Calculated properties

| compound | symmetry | system | method | remark | result |
|---|---|---|---|---|---|
| K2OsCl3Br3 | Fmm2 | - | r²SCAN | - | density of electronic states g(E) within roughly 0.2 eV on either side of the Fermi level 0.338 states/eV per atom; spin polarization near the Fermi level -99.93 %; largest single-site spin moment (m_max) 1.534 μB |
| VNbO4 | Cmmm | +3% biaxial strain parallel to (001), zero out-of-plane strain | r²SCAN | - | density of electronic states g(E) within roughly 0.2 eV on either side of the Fermi level 0.310 states/eV per atom; spin polarization near the Fermi level 98.32 %; largest single-site spin moment (m_max) 1.821 μB; E_strain 28.38 meV/atom; avg. in-plane stress (+ = tension) 12.24 GPa |
| full-Heusler MnRh2Sn | - | - | GGA-PBEsol | - | density of electronic states g(E) within roughly 0.2 eV on either side of the Fermi level 0.500 states/eV per atom; average band velocity magnitude at EF 4.117 10⁵ m/s; spin polarization near the Fermi level 6.60 %; largest single-site spin moment (m_max) 3.724 μB |
| FeNi2Sn3 | Cmmm | - | AM05 | - | density of electronic states g(E) within roughly 0.2 eV on either side of the Fermi level 0.610 states/eV per atom |
| Ta2Nb2CN3 | P4/mmm | at a pressure of 8 GPa | LAK | - | density of electronic states g(E) within roughly 0.2 eV on either side of the Fermi level 0.460 states/eV per atom |
| B20 NiSi | P2_13 | - | GGA-PBE | - | density of electronic states g(E) within roughly 0.2 eV on either side of the Fermi level 0.333 states/eV per atom |
| Ge2Ga2Te5 | P-3m1 | (0001) in-plane biaxial strain of +1.2% | r²SCAN+rVV10 | doubtful: the k-mesh, or the interpolation on it, may be too coarse | density of electronic states g(E) within roughly 0.2 eV on either side of the Fermi level 0.306 states/eV per atom |
| RuCoPtSi6 | P3m1 | - | GGA-PBEsol | - | density of electronic states g(E) within roughly 0.2 eV on either side of the Fermi level 0.364 states/eV per atom |
| NbTiO4 | I-4m2 | - | GGA-PBE | - | density of electronic states g(E) within roughly 0.2 eV on either side of the Fermi level 0.585 states/eV per atom; spin polarization near the Fermi level 71.75 %; largest single-site spin moment (m_max) 0.404 μB |
| D023 ZrAl3 | I4/mmm | - | SCAN | - | density of electronic states g(E) within roughly 0.2 eV on either side of the Fermi level 0.256 states/eV per atom |
| CoPdSi2 | P2_1 | - | LDA | - | density of electronic states g(E) within roughly 0.2 eV on either side of the Fermi level 0.411 states/eV per atom |
| SrSn2Si2 | P-3m1 | - | GGA-PBEsol | - | density of electronic states g(E) within roughly 0.2 eV on either side of the Fermi level 0.261 states/eV per atom |
| AsGaSe2Te | R3m | - | GGA-PBEsol | - | density of electronic states g(E) within roughly 0.2 eV on either side of the Fermi level 0.142 states/eV per atom |
| MnRuPtCo | P4mm | lattice parameters set to MnFePtCo values | LDA | - | density of electronic states g(E) within roughly 0.2 eV on either side of the Fermi level 1.420 states/eV per atom; average band velocity magnitude at EF 2.024 10⁵ m/s; spin polarization near the Fermi level -12.74 %; largest single-site spin moment (m_max) 3.053 μB |
| InAuAl2P4 | Pmm2 | -1.6% uniaxial strain along [010] | GGA-PBE | - | density of electronic states g(E) within roughly 0.2 eV on either side of the Fermi level 0.312 states/eV per atom |
| Ba2LiOsO6 | Fm-3m | -0.75% biaxial strain in the (111) plane | GGA-PBEsol | - | density of electronic states g(E) within roughly 0.2 eV on either side of the Fermi level 0.493 states/eV per atom |